Computed values

Crystal; Space group; Case; Theory; Result
intermetallic WAg; Pm-3m; -; rev-vdW-DF2; "density of states within about 0.2 eV of the Fermi level 1.259 states/eV per atom; mean Fermi velocity 3.802 10⁵ m/s"
tetragonal tungsten disilicide; I4/mmm; (001)-plane biaxial strain: -2.4%; LAK; "density of states within about 0.2 eV of the Fermi level 0.067 states/eV per atom; energy relative to the unstrained cell 27.62 meV/atom; mean in-plane stress, positive in tension -14.22 GPa"